When TaWNb₂C₄ (space group Pmm2) is calculated with LAK, the average volume per atom is 11.6 Å³ per atom.

When Ta2Al3Pb (space group Fmmm) is calculated with PET-MAD-S 1.6 (machine-learned potential), the average volume per atom is 22.0 Å³ per atom.

We ran HSE06 on V2CPb (space group P63/mmc) and found that its average volume per atom is 14.1 Å³ per atom.

When Sn₃Se₄Te₂ (space group P3̄m1) is calculated with r2SCAN+D3(BJ) (remark: doubtful: two programs disagree under rVV10), the average volume per atom is 28.3 Å³ per atom.